Simulation summary

formula  space group  theory  remark  result
TiMo₂Se₄S₂  No. 156  r2SCAN + spin-orbit coupling  The undoped crystal's own electrons and holes change the coefficient by 10 μV/K or more up to 10²⁰ per cm³ at 300 K, up to 10²⁰ at 600 K and up to 10²¹ at 900 K, and the second set's often at heavier doping and lower temperature too. Those values, of which some even have their sign reversed, hang on the overlap, and on giving electrons and holes the same relaxation time. r2SCAN can close a real gap. HSE06 gives these bands a gap of 0.05 eV  Seebeck coefficient S of the undoped material at 600 K 3 μV/K
AuScSnTe₃  No. 11  r2SCAN + spin-orbit coupling  The undoped crystal's own electrons and holes change the coefficient by 10 μV/K or more up to 10¹⁹ per cm³ at 600 K and up to 10²⁰ at 900 K, and the second set's often at heavier doping and lower temperature too. Those values hang on the gap, and on giving electrons and holes the same relaxation time. r2SCAN usually makes a gap too narrow  Seebeck coeff. (intrinsic, 3rd most conductive direction, 900 K) 20 μV/K
inverse perovskite Ba₃GeO  No. 62  r2SCAN + spin-orbit coupling  The undoped crystal's own electrons and holes change the coefficient by 10 μV/K or more up to 10¹⁹ per cm³ at 600 K and up to 10²⁰ at 900 K, and the second set's often at heavier doping and lower temperature too. Those values hang on the gap, and on giving electrons and holes the same relaxation time. r2SCAN usually makes a gap too narrow  Seebeck coefficient S of the undoped material at 900 K -3 μV/K
MgSb₄Se₇  No. 12  HSE06 + spin-orbit coupling  -  Seebeck coeff. (intrinsic, 3rd most conductive direction, 300 K) -4 μV/K; Seebeck coeff. (intrinsic, 3rd most conductive direction, 600 K) 30 μV/K
SbAsTeSe2  R3m  HSE06 + spin-orbit coupling  -  Seebeck coefficient S of the undoped material at 900 K -29 μV/K
HoRh3C  Pm-3m  DFT-HSE06  -  Seebeck coefficient S of the undoped material at 300 K -5 μV/K
Ba₆Ge₂NF  No. 14  r2SCAN + spin-orbit coupling  The undoped crystal's own electrons and holes change the coefficient by 10 μV/K or more up to 10¹⁸ per cm³ at 600 K and up to 10¹⁹ at 900 K, and the second set's often at heavier doping and lower temperature too. Those values hang on the gap, and on giving electrons and holes the same relaxation time. r2SCAN usually makes a gap too narrow  Seebeck coefficient S of the undoped material at 900 K -18 μV/K
AgPtAsS₂  No. 36  HSE06 + spin-orbit coupling  -  Seebeck coefficient Sa of the undoped material at 300 K 64 μV/K; Seebeck coefficient Sa of the undoped material at 900 K -14 μV/K; Sb (undoped, 300 K) -430 μV/K
LaAs2P3  P21/m  r2SCAN + spin-orbit coupling  The undoped crystal's own electrons and holes change the coefficient by 10 μV/K or more up to 10²⁰ per cm³ at 300 K, up to 10²⁰ at 600 K and up to 10²⁰ at 900 K, and the second set's often at heavier doping and lower temperature too. Those values, of which some even have their sign reversed, hang on the overlap, and on giving electrons and holes the same relaxation time. r2SCAN can close a real gap. HSE06 gives these bands a gap of 0.09 eV  Seebeck coefficient S of the undoped material at 900 K -7 μV/K
AuI  No. 138  HSE06 + spin-orbit coupling  -  Seebeck coefficient S of the undoped material at 900 K 84 μV/K
Ir₂S₃  No. 60  r2SCAN + spin-orbit coupling  The undoped crystal's own electrons and holes change the coefficient by 10 μV/K or more up to 10¹⁸ per cm³ at 900 K, and the second set's often at heavier doping and lower temperature too. Those values hang on the gap, and on giving electrons and holes the same relaxation time. r2SCAN usually makes a gap too narrow  Sb (undoped, 600 K) 53 μV/K; Sb (undoped, 900 K) 21 μV/K
Bi₂Te₂Se  No. 11  r2SCAN + spin-orbit coupling  The undoped crystal's own electrons and holes change the coefficient by 10 μV/K or more up to 10¹⁹ per cm³ at 300 K, up to 10²⁰ at 600 K and up to 10²¹ at 900 K, and the second set's often at heavier doping and lower temperature too. Those values, of which some even have their sign reversed, hang on the gap, and on giving electrons and holes the same relaxation time. r2SCAN usually makes a gap too narrow. HSE06 gives these bands a gap of 0.17 eV  intrinsic thermopower along the second most conductive direction at 600 K -1 μV/K
Fe(C4H4N8)(SCN)2·2H2O  P-1  r2SCAN + spin-orbit coupling  The undoped crystal's own electrons and holes change the coefficient by 10 μV/K or more up to 10¹⁹ per cm³ at 600 K and up to 10²⁰ at 900 K, and the second set's often at heavier doping and lower temperature too. Those values hang on the gap, and on giving electrons and holes the same relaxation time. r2SCAN usually makes a gap too narrow; The holes are so heavy that they may hop rather than move in bands, which the calculation assumes  Seebeck coeff. (intrinsic, 3rd most conductive direction, 300 K) -754 μV/K
Na2OsO4  P-62m  r2SCAN + spin-orbit coupling  The undoped crystal's own electrons and holes change the coefficient by 10 μV/K or more up to 10¹⁹ per cm³ at 600 K and up to 10²⁰ at 900 K, and the second set's often at heavier doping and lower temperature too. Those values hang on the gap, and on giving electrons and holes the same relaxation time. r2SCAN usually makes a gap too narrow. HSE06 gives these bands a gap of 1.79 eV  Seebeck coefficient Sa of the undoped material at 600 K 42 μV/K; Seebeck coefficient Sa of the undoped material at 900 K -31 μV/K
Sr3In4Pb  Cmcm  r2SCAN + spin-orbit coupling  The undoped crystal's own electrons and holes change the coefficient by 10 μV/K or more up to 10²⁰ per cm³ at 300 K, up to 10²¹ at 600 K and up to 10²¹ at 900 K, and the second set's often at heavier doping and lower temperature too. Those values hang on the overlap, and on giving electrons and holes the same relaxation time. r2SCAN can close a real gap. HSE06 gives these bands no gap  c-axis Seebeck coefficient αc (undoped, T = 600 K) -31 μV/K; c-axis Seebeck coefficient αc (undoped, T = 900 K) -20 μV/K
Ge₅Si₁₁  No. 1  r2SCAN + spin-orbit coupling  The undoped crystal's own electrons and holes change the coefficient by 10 μV/K or more up to 10¹⁹ per cm³ at 900 K, and the second set's often at heavier doping and lower temperature too. Those values hang on the gap, and on giving electrons and holes the same relaxation time. r2SCAN usually makes a gap too narrow. HSE06 gives these bands a gap of 1.03 eV  Seebeck coefficient S of the undoped material in its most conductive direction at 600 K -35 μV/K; Seebeck coefficient S of the undoped material in its most conductive direction at 900 K -9 μV/K; Seebeck coeff. (intrinsic, 3rd most conductive direction, 900 K) 36 μV/K
WMo₃Se₈  No. 187  r2SCAN + spin-orbit coupling  The undoped crystal's own electrons and holes change the coefficient by 10 μV/K or more up to 10¹⁸ per cm³ at 900 K, and the second set's often at heavier doping and lower temperature too. Those values hang on the gap, and on giving electrons and holes the same relaxation time. r2SCAN usually makes a gap too narrow  Seebeck coefficient Sa of the undoped material at 600 K -57 μV/K; Seebeck coefficient Sa of the undoped material at 900 K -16 μV/K; c-axis Seebeck coefficient αc (undoped, T = 600 K) -769 μV/K
alpha-AuSe  No. 12  r2SCAN + spin-orbit coupling  The undoped crystal's own electrons and holes change the coefficient by 10 μV/K or more up to 10²¹ per cm³ at 300 K, up to 10²¹ at 600 K and up to 10²¹ at 900 K, and the second set's often at heavier doping and lower temperature too. Those values, of which some even have their sign reversed, hang on the overlap, and on giving electrons and holes the same relaxation time. r2SCAN can close a real gap. HSE06 gives these bands no gap  Seebeck coefficient S of the undoped material in its most conductive direction at 300 K -3 μV/K
PdSiSe3  C2/m  r2SCAN + spin-orbit coupling  The undoped crystal's own electrons and holes change the coefficient by 10 μV/K or more up to 10¹⁸ per cm³ at 900 K, and the second set's often at heavier doping and lower temperature too. Those values hang on the gap, and on giving electrons and holes the same relaxation time. r2SCAN usually makes a gap too narrow  Seebeck coefficient S of the undoped material at 600 K -635 μV/K; Seebeck coefficient S of the undoped material at 900 K -450 μV/K
LiTaO₂  No. 194  r2SCAN + spin-orbit coupling  -  Seebeck coefficient S of the undoped material at 900 K 573 μV/K
Ba₂Ca₂BiPO  No. 107  HSE06 + spin-orbit coupling  -  Seebeck coefficient Sa of the undoped material at 300 K -7 μV/K; Seebeck coefficient Sa of the undoped material at 600 K 1 μV/K
Li2BaCd2Ge2  R-3m  HSE06 + spin-orbit coupling  -  Seebeck coefficient Sa of the undoped material at 300 K -6 μV/K; Seebeck coefficient Sa of the undoped material at 600 K -5 μV/K; Seebeck coefficient Sa of the undoped material at 900 K 1 μV/K
LaScS₃  No. 62  r2SCAN + spin-orbit coupling  -  Sb (undoped, 900 K) 514 μV/K; c-axis Seebeck coefficient αc (undoped, T = 900 K) 316 μV/K
Al₄SiC₄  No. 186  HSE06 + spin-orbit coupling  -  Seebeck coefficient Sa of the undoped material at 900 K -730 μV/K